DFT results

Within r2SCAN, Mg2Ag intermetallic (#189) is found to have an ε2 at 0.5 eV excluding the intraband (Drude) term of 104, an ε2 at 0.75 eV excluding the intraband (Drude) term of 61, an ε2 at 1 eV excluding the intraband (Drude) term of 39, an ε2 at 1.25 eV excluding the intraband (Drude) term of 24, an ε2 at 1.5 eV excluding the intraband (Drude) term of 18 and an ε2 at 2 eV excluding the intraband (Drude) term of 24.
the strontium copper silicide SrCu4Si2 (#140) was studied in r2SCAN, where its ε2 at 0.5 eV excluding the intraband (Drude) term equals 35, its ε2 at 0.75 eV excluding the intraband (Drude) term equals 21, its ε2 at 1 eV excluding the intraband (Drude) term equals 16, its ε2 at 1.25 eV excluding the intraband (Drude) term equals 10, its ε2 at 1.5 eV excluding the intraband (Drude) term equals 9.7 and its ε2 at 2 eV excluding the intraband (Drude) term equals 9.8.